Simulation summary

With SevenNet-0+D3(BJ) (machine-learned potential), we obtain for a (010)-oriented surface of ordered Hf0.5Zr0.5O2 in P2_1/m (5.4 Å film) a surface energy of 1.8 J/m2. With PBE+D3(BJ), we obtain for a freestanding sheet of In4TeSe2S in Pm (1 layer) (remark: doubtful) an ionization energy of 5.8 eV. With HSE06@PBE, we obtain for P on the O site (site 1 of 2) in GaAlO3 in R32 (1 in 24) a computed gap between filled and empty levels of 1.851 eV, a net spin moment of the cell of 1 μB and a largest spin moment on one atom of 0.279 μB. With DFT-r2SCAN, we obtain for Mg2ZrO4 in I-42d a lattice constant a of 7.267 Å and a lattice constant c of 7.182 Å.